Computed values

the electron-induced dipolar dissociation of gaseous MoF(NH2) into MoF⁺ and NH2⁻ was studied in r²SCAN-D4//ωB97X-D3(BJ) (remark: not checked against measurements), where its minimum energy thermochemically required for the reaction at 0 K equals 11.10 eV.

Within r²SCAN-D4//ωB97X-D3(BJ), the gas-phase dissociative ionization e⁻ + Hf(NH2) → Hf + NH2⁺ + 2 e⁻ (remark: not checked against measurements; an atom's spin-orbit lowering may be too small) is found to have a minimum energy thermochemically required for the reaction at 0 K of 15.43 eV.

Within r²SCAN-D4//ωB97X-D3(BJ), the gas-phase dissociative ionization e⁻ + CoCp(N2) → Co(N2)⁺ + Cp + 2 e⁻ (remark: not checked against measurements) is found to have a minimum energy thermochemically required for the reaction at 0 K of 10.99 eV.

the gas-phase dissociative electron attachment e⁻ + InMe2(NiPr2) → InMe(NiPr2) + CH3⁻ was studied in PBE0-D3(BJ)//ωB97X-D3(BJ) (remark: not checked against measurements), where its minimum energy thermochemically required for the reaction at 0 K equals 2.69 eV.

Within ωB97M-V//ωB97X-D3(BJ), the EI fragmentation ReO(NH2) + e⁻ → [NH2]⁺ + ReO + 2e⁻ (gas phase) (remark: not checked against measurements; a ground state's spin is unsure; lacks the spin-orbit correction) is found to have a minimum energy thermochemically required for the reaction at 0 K of 15.32 eV.

Within ωB97M-V//ωB97X-D3(BJ), the gas-phase dissociative ionization e⁻ + ZnCl(O2CH) → ZnCl⁺ + O2CH + 2 e⁻ (remark: not checked against measurements) is found to have a minimum energy thermochemically required for the reaction at 0 K of 13.33 eV.

Within r²SCAN-D4//ωB97X-D3(BJ), the gas-phase dissociative ionization e⁻ + Rh(EtCp)(cod) → Rh(EtCp)⁺ + cod + 2 e⁻ (cod: 1,5-cyclooctadiene) (remark: not checked against measurements) is found to have a minimum energy thermochemically required for the reaction at 0 K of 10.14 eV.

the dissociation of an isolated GaF(OH)2 molecule into Ga(OH)2 and F⁻ upon capture of a free electron was studied in B2GP-PLYP-D3(BJ)//ωB97X-D3(BJ) (remark: not checked against measurements), where its minimum energy thermochemically required for the reaction at 0 K equals 2.00 eV.

Within CCSD(T)//ωB97X-D3(BJ), the gas-phase dissociative ionization e⁻ + CHFBr2 → CHFBr⁺ + Br + 2 e⁻ is found to have a minimum energy thermochemically required for the reaction at 0 K of 11.04 eV.

Within r²SCAN-D4//ωB97X-D3(BJ), the gas-phase dissociative electron attachment e⁻ + P(OMe)3 → P(OMe)2 + OCH3⁻ (remark: not checked against measurements) is found to have a minimum energy thermochemically required for the reaction at 0 K of 2.27 eV.

the gas-phase dissociative electron attachment e⁻ + C2F5Cl → C2F5 + Cl⁻ (parent molecule: chloropentafluoroethane) was studied in B2GP-PLYP-D3(BJ)//ωB97X-D3(BJ) (remark: not checked against measurements), where its minimum energy thermochemically required for the reaction at 0 K equals -0.02 eV.

Within PBE0-D3(BJ)//ωB97X-D3(BJ), the gas-phase dissociative electron attachment e⁻ + TiCp → Ti + Cp⁻ (remark: not checked against measurements; a ground state's spin is unsure) is found to have a minimum energy thermochemically required for the reaction at 0 K of 2.06 eV.

Within r²SCAN-D4//ωB97X-D3(BJ), the F-loss channel forming TiF2(NH3)⁻ in DEA to gaseous TiF3(NH3) (remark: not checked against measurements) is found to have a minimum energy thermochemically required for the reaction at 0 K of 5.78 eV.

the NH2⁻ + Ge(NH2)3 fragmentation channel in DEA to gaseous Ge(NH2)4 was studied in B2GP-PLYP-D3(BJ)//ωB97X-D3(BJ) (remark: not checked against measurements), where its minimum energy thermochemically required for the reaction at 0 K equals 3.12 eV.

the gas-phase dissociative ionization e⁻ + FeCp(OH) → Fe(OH) + Cp⁺ + 2 e⁻ was studied in B2GP-PLYP-D3(BJ)//ωB97X-D3(BJ) (remark: not checked against measurements; a ground state's spin is unsure), where its minimum energy thermochemically required for the reaction at 0 K equals 11.79 eV.

the gas-phase dissociative electron attachment e⁻ + As2 → As⁻ + As (parent molecule: diarsenic) was studied in B2GP-PLYP-D3(BJ)//ωB97X-D3(BJ) (remark: not checked against measurements), where its minimum energy thermochemically required for the reaction at 0 K equals 3.15 eV.

the gas-phase electron-impact dissociative ionization SOI2 + e⁻ → O⁺ + SI2 + 2e⁻ was studied in PBE0-D3(BJ)//ωB97X-D3(BJ) (remark: not checked against measurements), where its minimum energy thermochemically required for the reaction at 0 K equals 17.74 eV.

the electron-induced heterolytic cleavage IrOI → IrO⁺ + I⁻ in the gas phase was studied in PBE0-D3(BJ)//ωB97X-D3(BJ) (remark: not checked against measurements; a ground state's spin is unsure), where its minimum energy thermochemically required for the reaction at 0 K equals 9.12 eV.

Within PBE0-D3(BJ)//ωB97X-D3(BJ), the gas-phase ion-pair formation e⁻ + NH2OH → NH2⁺ + OH⁻ + e⁻ (parent molecule: hydroxylamine) (remark: not checked against measurements) is found to have a minimum energy thermochemically required for the reaction at 0 K of 12.11 eV.

the gas-phase dissociative electron attachment e⁻ + Ti(MeCp)Cl3 → TiCl3⁻ + MeCp was studied in r²SCAN-D4//ωB97X-D3(BJ) (remark: not checked against measurements), where its minimum energy thermochemically required for the reaction at 0 K equals 1.37 eV.

the gas-phase DEA channel Fe(C4H6)(CO)2 + e⁻ → Fe(C4H6)(CO)⁻ + CO (ligand: butadiene) was studied in ωB97M-V//ωB97X-D3(BJ) (remark: not checked against measurements; a ground state's spin is unsure), where its minimum energy thermochemically required for the reaction at 0 K equals 0.29 eV.

Within r²SCAN-D4//ωB97X-D3(BJ), the gas-phase dissociative electron attachment e⁻ + OMCTS → C8H23O4Si4 (SMILES [CH2][Si]1(C)O[Si](C)(C)O[Si](C)(C)O[Si](C)(C)O1) + H⁻ (parent molecule: octamethylcyclotetrasiloxane) (remark: not checked against measurements) is found to have a minimum energy thermochemically required for the reaction at 0 K of 3.46 eV.

Within CCSD(T)//ωB97X-D3(BJ), the I-loss channel forming SnH2⁻ in DEA to gaseous SnH2I (remark: not checked against measurements) is found to have a minimum energy thermochemically required for the reaction at 0 K of 0.46 eV.

the gas-phase dissociative electron attachment e⁻ + Zr(NH2)(NMe2) → Zr(NMe2)⁻ + NH2 was studied in r²SCAN-D4//ωB97X-D3(BJ) (remark: not checked against measurements; a ground state's spin is unsure), where its minimum energy thermochemically required for the reaction at 0 K equals 3.72 eV.